DFT results

- (001)-oriented λ-MnO2 surface, 8.0 Å film: DFT (PBEsol) (remark: not the ground state) net magnetization 0.99 μB/atom
- (110)-oriented C2CrTa surface [P4/mmm], 4.3 Å film: v2-sregTM (remark: doubtful) net magnetization 0.41 μB/atom
- Co2AgCu [R3m], (11-20) surface, 6.5 Å film: HSE12s net magnetization 1.07 μB/atom
- As2Co2Mg [Fmmm]: DFT (PBEsol) net magnetization 0.19 μB/atom